Computed values

Formula & Symmetry & System & Functional & Remark & Result \\
\hline
C$_{4}$H$_{8}$N$_{2}$S$_{2}$ & C2/c, #15 & - & TASK & - & computed minimum direct band gap 4.714 eV \\
HfPtS3Te & P3m1 & +4.5% uniaxial strain along [0001] & TPSS & - & lowest photon energy hν with α ≥ 10 μm⁻¹ 1.348 eV; reflectivity R(λ = 589 nm) 36.25 %; refractive index at a wavelength of 589 nm 3.514; optical constant k at λ = 589 nm 1.293; refractive index at a wavelength of 193 nm 1.924; optical constant k at λ = 193 nm 2.050 \\
In3Ga4Sb4As3 & R3m & +2.4% biaxial strain in the (0001) plane & SG4 & - & total energy per atom referenced to zero strain 9.991 meV per atom; mean biaxial stress (tension positive) 2.313 GPa \\
KLaTe$_{4}$ & P4/nbm, #125 & - & r²SCAN & - & wavenumber of the lowest-lying optical phonon at the Brillouin zone centre (negative if imaginary) 28.27 1/cm \\
β-oxygen (O) & - & - & HSE06+D3 & - & max. atomic spin moment m$_{s}$ 0.831 Bohr magnetons \\
Sc$_{3}$AuGa$_{3}$Ge$_{2}$ & P$\bar{6}$2m, #189 & - & MACE-MPA-0 (machine-learned potential) & - & wavenumber of the lowest-lying optical phonon at the Brillouin zone centre (negative if imaginary) 61.74 1/cm \\
C$_{22}$H$_{12}$S$_{2}$ & P2$_{1}$, #4 & at p = 4 GPa & SCC-DFTB+LJ (tight binding) & doubtful & m$_{e}$* 5.07 mₑ \\
Ti$_{4}$Si$_{2}$SnPb & P2/m, #10 & - & r²SCAN & - & calculated density 6.244 g cm⁻³; average nearest-neighbour interatomic distance 2.592 Å; a-axis length 6.076 Å; lattice parameter b 3.511 Å; c lattice constant 7.432 Å; conventional unit-cell parameter β 105.9 deg \\